Within rev-vdW-DF2, HF* + * → F* + H* on Si-terminated CoSi₂(111), with * a surface site is found to have a F-H distance in the transition state (breaking bond) of 1.13 Å, a magnitude of the transition state's imaginary frequency (rigid slab) of 695 cm-1, a net Bader charge on the adsorbate in the transition state of -0.33 e and a zero-point correction to the forward barrier of -0.12 eV. the reaction HF* → F* + H* on Al-terminated θ-CuAl2(001) was studied in rev-vdW-DF2 (remark: the saddle is mainly another motion than the bond's breaking), where its F-H distance in the transition state (breaking bond) equals 0.95 Å, its magnitude of the transition state's imaginary frequency (rigid slab) equals 77 cm-1, its net Bader charge on the adsorbate in the transition state equals -0.12 e and its zero-point correction to the forward barrier equals 0.01 eV. the reaction HF* → F* + H* on Si-terminated tetragonal MoSi2(112) precovered with 14.5 F per nm² (supercell area of 1.24 nm²) was studied in rev-vdW-DF2 (remark: the layer has a lower arrangement that the search missed; the surface itself rearranges; the layer rearranges into a higher form than its reference, and a lower one may exist; may include a further rebuilding of the surface), where its F-H distance in the transition state (breaking bond) equals 1.13 Å, its magnitude of the transition state's imaginary frequency (rigid slab) equals 770 cm-1, its net Bader charge on the adsorbate in the transition state equals -0.34 e and its zero-point correction to the forward barrier equals -0.12 eV. the reaction HF* → F* + H* on Ru/Si-terminated CsCl-type RuSi(110) was studied in rev-vdW-DF2, where its F-H distance in the transition state (breaking bond) equals 1.19 Å, its magnitude of the transition state's imaginary frequency (rigid slab) equals 1017 cm-1, its net Bader charge on the adsorbate in the transition state equals -0.39 e and its zero-point correction to the forward barrier equals -0.12 eV. the reaction HF* → F* + H* on Ru(0001) precovered with 9.8 F per nm² (1.02 nm² cell) was studied in rev-vdW-DF2 (remark: the barrier may be too high, as the path starts above the reactants' lowest state; the layer rearranges into a higher form than its reference, and a lower one may exist), where its F-H distance in the transition state (breaking bond) equals 1.38 Å, its magnitude of the transition state's imaginary frequency (rigid slab) equals 795 cm-1, its net Bader charge on the adsorbate in the transition state equals -0.35 e and its zero-point correction to the forward barrier equals -0.15 eV. Within rev-vdW-DF2, the reaction HF* → F* + H* on Co(0001) is found to have a F-H distance in the transition state (breaking bond) of 1.33 Å, a magnitude of the transition state's imaginary frequency (rigid slab) of 990 cm-1, a net Bader charge on the adsorbate in the transition state of -0.51 e and a zero-point correction to the forward barrier of -0.14 eV. the reaction HF* + O* → OH* + F* on Rh(111) was studied in rev-vdW-DF2, where its F-H distance in the transition state (breaking bond) equals 1.19 Å, its H-O distance in the transition state (forming bond) equals 1.21 Å, its magnitude of the transition state's imaginary frequency (rigid slab) equals 682 cm-1, its net Bader charge on the adsorbate in the transition state equals -0.94 e and its zero-point correction to the forward barrier equals -0.05 eV. Within rev-vdW-DF2, the reaction HF* → F* + H* on Ni/Si-terminated NiSi(010) (axes b < a < c) (remark: the saddle is mainly another motion than the bond's breaking) is found to have a F-H distance in the transition state (breaking bond) of 0.97 Å, a magnitude of the transition state's imaginary frequency (rigid slab) of 20 cm-1, a net Bader charge on the adsorbate in the transition state of -0.10 e and a zero-point correction to the forward barrier of 0.00 eV.